First-principles data

Q: What does ωB97M-V/SMD//B3LYP-D4 give for Si–O bond cleavage in Si(OSiH3)(OH)2-OSiH3 (a cluster model of SiO2) by aqueous NH2OH attacking through its O atom (3 further explicit waters, etchant at 1 mol/L, associative path) (remark: this method missed its lab check)?
A: The electronic energy ΔE of the prereaction complex referenced to the free reactants is -43.8 kJ/mol, the relative electronic energy of TS1 (Si–O bond forming, separated reactants = 0) is -24.4 kJ/mol, the ΔEel(separated reactants → intermediate adduct) is -41.8 kJ/mol, the electronic energy of TS2 (Si-O bond cleavage) relative to the separated reactants is 23.7 kJ/mol and the Eel(product complex) − Eel(separated reactants) is -18.5 kJ/mol.

Q: What does ωB97M-V/SMD//B3LYP-D4 give for the breaking of the germanium–germanium bond in Ge(SiH3)2(OH)-GeH3 (a molecular model of SiGe) by the HF2⁻ ion in water (3 further explicit waters, etchant at 1 mol/L, direct path with no adduct) (remark: this method missed its lab check)?
A: The electronic energy ΔE of the prereaction complex referenced to the free reactants is -35.4 kJ/mol, the electronic energy of the first transition state relative to the separated reactants (Ge-F forms and Ge-Ge breaks) is 66.2 kJ/mol, the electronic energy of the first intermediate relative to the separated reactants (with the bond broken and a new group on the center) is 53.0 kJ/mol, the electronic energy of the second transition state relative to the separated reactants (Ge-F forms and 2 H transfers) is 86.7 kJ/mol, the electronic energy ΔE of intermediate 2 (after bond scission, with a new group bound to the centre) referenced to the free reactants is 61.2 kJ/mol and the third-step (H transfer) transition-state electronic energy relative to the reactants at infinite separation is 64.7 kJ/mol.

Q: What does ωB97M-V/SMD//B3LYP-D4 give for the aqueous cleavage of the Ge-Ge bond of GeH2(GeH3)-GeH3 (a cluster model of germanium) by two HF (3 further explicit waters, etchant at 1 mol/L, its parts already together, direct path with no adduct) (remark: this method missed its lab check)?
A: The electronic energy ΔE of the prereaction complex referenced to the free reactants is -25.4 kJ/mol, the electronic energy of the transition state relative to the separated reactants (Ge-F forms, Ge-Ge breaks and 5 H transfers) is 118.5 kJ/mol and the Eel(product complex) − Eel(separated reactants) is -14.2 kJ/mol.

Task: estimate the ωB97M-V/SMD//B3LYP-D4 result for the aqueous cleavage of the Si-N bond of Si(NH2)3-NH2 (a cluster model of silicon nitride) by H3PO4 (3 further explicit waters, etchant at 1 mol/L, associative path) (remark: this method missed its lab check).
Answer: electronic energy ΔE of the prereaction complex referenced to the free reactants -89.3 kJ/mol, ΔEel(separated reactants → TS1, Si–O formation + H transfer) -69.4 kJ/mol, electronic energy of formation of the first intermediate (adduct) from the isolated reactants -173.0 kJ/mol, INT2 (adduct) electronic energy relative to infinitely separated reactants -172.6 kJ/mol, ΔE_elec of transition state TS2 (2-fold H transfer) vs. separated reactants -133.5 kJ/mol and electronic energy of INT3 (adduct) relative to the separated reactants -160.1 kJ/mol

Q: What does ωB97M-V/SMD//B3LYP-D4 give for the reaction of H3O⁺(aq) with the SiO2 model cluster Si(OH)F2-OSiH3 that hydrolyzes the Si–O bond (3 further explicit waters, etchant at 1 mol/L, associative path) (remark: this method missed its lab check; probably too high, as the hydronium must stay beside the bond)?
A: The electronic energy ΔE of the prereaction complex referenced to the free reactants is -29.3 kJ/mol, the relative electronic energy of TS1 (Si–O bond forming, separated reactants = 0) is -15.3 kJ/mol, the electronic energy of formation of the first intermediate (adduct) from the isolated reactants is -20.0 kJ/mol, the electronic energy of TS2 (H transfer) relative to the separated reactants is 8.4 kJ/mol, the INT2 (adduct) electronic energy relative to infinitely separated reactants is 3.6 kJ/mol and the third-step (H transfer) transition-state electronic energy relative to the reactants at infinite separation is 5.3 kJ/mol.

Q: What does ωB97M-V/SMD//B3LYP-D4 give for the aqueous cleavage of the Si-O bond of Si(OH)2-O in the ring Si(OH)2O(SiH2O)3 (a cluster model of SiO2) by F⁻ (3 further explicit waters, etchant at 1 mol/L, associative path) (remark: this method missed its lab check)?
A: The electronic energy ΔE of the prereaction complex referenced to the free reactants is -64.0 kJ/mol, the relative electronic energy of TS1 (Si–F bond forming, separated reactants = 0) is -55.7 kJ/mol, the ΔEel(separated reactants → intermediate adduct) is -63.9 kJ/mol, the electronic energy of TS2 (Si-O bond cleavage) relative to the separated reactants is -26.6 kJ/mol and the Eel(product complex) − Eel(separated reactants) is -48.4 kJ/mol.

Q: What does ωB97M-V/SMD//B3LYP-D4 give for Si–N bond cleavage in Si(NH2)3-N(SiH3)2 (a silicon nitride cluster model) by HF2⁻ with NH4⁺ in aqueous solution (3 further explicit waters, etchant at 1 mol/L, its parts already together, associative path) (remark: this method missed its lab check)?
A: The electronic energy ΔE of the prereaction complex referenced to the free reactants is -57.0 kJ/mol, the relative electronic energy of TS1 (Si–F bond forming, separated reactants = 0) is -43.7 kJ/mol, the electronic energy of formation of the first intermediate (adduct) from the isolated reactants is -102.2 kJ/mol, the ΔE_elec of transition state TS2 (2-fold H transfer) vs. separated reactants is -58.7 kJ/mol, the INT2 (adduct) electronic energy relative to infinitely separated reactants is -93.1 kJ/mol and the electronic energy change from the separated reactants to the third transition state, in which a new Si–F bond is formed is -75.6 kJ/mol.

Q: What does ωB97M-V/SMD//B3LYP-D4 give for Ge–H cleavage of GeH(GeH3)2-H by OH⁻ (germanium cluster model, aqueous) (2 further explicit waters, etchant at 1 mol/L, associative path) (remark: this method missed its lab check)?
A: The electronic energy ΔE of the prereaction complex referenced to the free reactants is -21.1 kJ/mol, the relative electronic energy of TS1 (Ge–O bond forming, separated reactants = 0) is 34.1 kJ/mol, the electronic energy of formation of the first intermediate (adduct) from the isolated reactants is 33.0 kJ/mol, the electronic energy ΔE of intermediate 2 (after bond scission, with a new group bound to the centre) referenced to the free reactants is 54.4 kJ/mol, the third-step (H transfer) transition-state electronic energy relative to the reactants at infinite separation is 64.4 kJ/mol and the Eel(product complex) − Eel(separated reactants) is -6.6 kJ/mol.

Task: estimate the ωB97M-V/SMD//B3LYP-D4 result for the aqueous cleavage of the Si-H bond of Si(OSiH3)2(SiH3)-H (a cluster model of silicon's native oxide) by F⁻ (3 further explicit waters, etchant at 1 mol/L, associative path) (remark: this method missed its lab check).
Answer: electronic energy ΔE of the prereaction complex referenced to the free reactants -44.8 kJ/mol, ΔEel(separated reactants → intermediate adduct) -55.7 kJ/mol, second-transition-state electronic energy ΔE measured from the isolated reactants (Si–H bond scission accompanied by H transfer) 10.2 kJ/mol and Eel(product complex) − Eel(separated reactants) -124.1 kJ/mol

Task: estimate the ωB97M-V/SMD//B3LYP-D4 result for the aqueous cleavage of the Si-N bond of Si(OH)3-NHSi(CH3)3 (a cluster model of SiCN) by F⁻ (3 further explicit waters, etchant at 1 mol/L, associative path) (remark: this method missed its lab check).
Answer: electronic energy ΔE of the prereaction complex referenced to the free reactants -67.5 kJ/mol, relative electronic energy of TS1 (Si–F bond forming, separated reactants = 0) -36.8 kJ/mol, electronic energy of formation of the first intermediate (adduct) from the isolated reactants -46.9 kJ/mol, electronic energy of TS2 (H transfer) relative to the separated reactants -11.9 kJ/mol, INT2 (adduct) electronic energy relative to infinitely separated reactants -33.4 kJ/mol and third-step (H transfer) transition-state electronic energy relative to the reactants at infinite separation -25.6 kJ/mol

Task: estimate the ωB97M-V/SMD//B3LYP-D4 result for the aqueous cleavage of the Si-N bond of Si(OH)3-NHSiH3 (a cluster model of silicon nitride) by acid hydrolysis with H3O⁺ (3 further explicit waters, etchant at 1 mol/L, associative path) (remark: this method missed its lab check).
Answer: electronic energy ΔE of the prereaction complex referenced to the free reactants -48.5 kJ/mol, relative electronic energy of TS1 (Si–O bond forming, separated reactants = 0) -43.0 kJ/mol, electronic energy of formation of the first intermediate (adduct) from the isolated reactants -60.6 kJ/mol, electronic energy of TS2 (H transfer) relative to the separated reactants -44.0 kJ/mol, INT2 (adduct) electronic energy relative to infinitely separated reactants -46.3 kJ/mol and ΔE(TS3, Si–N cleavage) relative to isolated reactants -36.1 kJ/mol

Task: estimate the ωB97M-V/SMD//B3LYP-D4 result for the aqueous oxidation of the Ge-Ge bond of GeH(SiH3)2-GeH3 (a cluster model of SiGe) by HO2⁻ (3 further explicit waters, etchant at 1 mol/L, multistep oxidation) (remark: this method missed its lab check).
Answer: electronic energy ΔE of the prereaction complex referenced to the free reactants -26.6 kJ/mol, electronic energy of the first transition state relative to the separated reactants (Ge-O forms and Ge-Ge breaks) 32.8 kJ/mol, electronic energy of the intermediate relative to the separated reactants (with the bond broken and nothing in its place) 9.2 kJ/mol, electronic energy of the second transition state relative to the separated reactants (Ge-O forms and O-O breaks) 71.2 kJ/mol and Eel(product complex) − Eel(separated reactants) -363.2 kJ/mol

Q: What does ωB97M-V/SMD//B3LYP-D4 give for the aqueous cleavage of the Si-C bond of Si(OH)3-CH2SiH3 (a cluster model of SiC or SiCO) by HF (3 further explicit waters, etchant at 1 mol/L, dissociative path) (remark: this method missed its lab check)?
A: The electronic energy ΔE of the prereaction complex referenced to the free reactants is -34.5 kJ/mol, the electronic energy of the first transition state relative to the separated reactants (H transfer) is 101.7 kJ/mol, the electronic energy of the first intermediate relative to the separated reactants (with the bond whole) is 98.8 kJ/mol, the relative electronic energy of transition state 2 (Si-C scission and H transfer, separated reactants as zero) is 116.9 kJ/mol, the electronic energy of the second intermediate relative to the separated reactants (with the bond broken and nothing in its place) is 67.7 kJ/mol and the Eel(product complex) − Eel(separated reactants) is -135.2 kJ/mol.

Q: What does ωB97M-V/SMD//B3LYP-D4 give for the aqueous cleavage of the Ge-S bond of GeH2(OH)-SGeH3 (a cluster model of GeS2) by H3PO4 (3 further explicit waters, etchant at 1 mol/L, direct path with no adduct) (remark: this method missed its lab check)?
A: The electronic energy ΔE of the prereaction complex referenced to the free reactants is -45.4 kJ/mol, the electronic energy of the transition state relative to the separated reactants (Ge-O forms, Ge-S breaks and 2 H transfers) is 31.6 kJ/mol and the Eel(product complex) − Eel(separated reactants) is -25.1 kJ/mol.

Q: What does ωB97M-V/SMD//B3LYP-D4 give for the aqueous cleavage of the Si-Si bond of SiH2-SiH2 in the ring SiH2(SiH2)3 (a cluster model of amorphous silicon) by HF2⁻ (3 further explicit waters, etchant at 1 mol/L, associative path) (remark: this method missed its lab check)?
A: The electronic energy ΔE of the prereaction complex referenced to the free reactants is -30.6 kJ/mol, the relative electronic energy of TS1 (Si–F bond forming, separated reactants = 0) is -4.1 kJ/mol, the electronic energy of formation of the first intermediate (adduct) from the isolated reactants is -11.4 kJ/mol, the ΔEel(TS2, Si–Si cleavage) vs. separated reactants is -1.5 kJ/mol, the electronic energy ΔE of intermediate 2 (after bond scission, with a new group bound to the centre) referenced to the free reactants is -16.5 kJ/mol and the Eel(product complex) − Eel(separated reactants) is -173.2 kJ/mol.

Task: estimate the ωB97M-V/SMD//B3LYP-D4 result for the breaking of the B-O bond of [BF3-OH]⁻ with HF as the aqueous etchant (3 further explicit waters, etchant at 1 mol/L, direct path with no adduct) (remark: this method missed its lab check).
Answer: electronic energy ΔE of the prereaction complex referenced to the free reactants -34.7 kJ/mol, electronic energy of the transition state relative to the separated reactants (B-F forms and B-O breaks) 79.5 kJ/mol and Eel(product complex) − Eel(separated reactants) -61.0 kJ/mol